Calculated properties

| Crystal | Symmetry | Case | Functional | Result |
|---|---|---|---|---|
| Al4GaSb5 | Imm2 | conduction-band electrons | r2SCAN + spin-orbit coupling | Seebeck coefficient S at T = 900 K and doping concentration 1e+18 cm⁻³ -654 uV/K; Seebeck coefficient S at T = 900 K and doping concentration 1e+19 cm⁻³ -466 uV/K; Seebeck coefficient S at T = 900 K and doping concentration 1e+20 cm⁻³ -276 uV/K; Seebeck coefficient S at T = 900 K and doping concentration 1e+21 cm⁻³ -118 uV/K |
| BiLaS3 | P21/m | for T = 600 K | r2SCAN+rVV10 | lattice heat conductivity 1.1 W/m-K; k_L (no isotope scattering) 1.1 W/m-K; κ_lat (grain size 100 nm) 0.95 W/m-K; lattice contribution to the thermal diffusivity 0.70 mm²/s; isochoric heat capacity per unit volume 1.57 MJ/(m³ K); anharmonic linewidth/frequency (heat-capacity-weighted, %) 7.8 |